First-principles data

Crystal; Space group; Case; Theory; Result
tetragonal Hf1 N4 W4 Zr3; I4mm; -; MACE-MPA-0 (machine-learned potential); frequency of the lowest Γ-point optical mode (negative values denote imaginary frequencies) 97.49 cm-1
tetragonal Br2 I2 La3 O4 Y1; I4mm; -; SevenNet-l3i5+D3(BJ) (machine-learned potential); volume per atom 23.4 Å^3/atom
hexagonal Ca1 P1 Pt1; P6₃/mmc; -; r²SCAN; resistivity ρ at 300 K 27.3 micro-ohm cm
monoclinic O4 Sc1 Y1; Cm; -1% biaxial strain in the (010) plane; SOGGA; "average high-frequency dielectric constant 4.629; long-wavelength refractive index n_∞ averaged over polarisation directions 2.152"